With rev-vdW-DF2//r2SCAN+rVV10, we obtain for the reaction [C3H7O]* + HfCl4 → Cl* + [C3H7O]HfCl3 at a full inhibitor layer of isopropanol (bound by iPrOH + OH* → C3H7O* + H2O; 5.0 per nm²) on amorphous HfO2 with 6.7 OH/nm² (slab cell with a surface area of 1.19 nm²) (remark: not checked against measurements; one patch of a glass that a learned potential made; other bonds change too; the top may be a constrained point on the way into the layer) an E_TS − E(separated reactants) of 0.67 eV.